Computed values

Compound, Symmetry, System, Method, Largest paramagnetic-state d-shell local moment at long times [μB], Instantaneous d-shell moment (maximum over sites) [μB], Quasiparticle mass enhancement 1/Z
monoclinic V2TaN, "C2/m, #12", "(010) surface, 8.7 Å film", PBEsol+DMFT, 0.275, 1.865, 1.242